Mg2SnGeN4 [Pc] / DFT-PBE / computed minimum vertical band gap 1.879 eV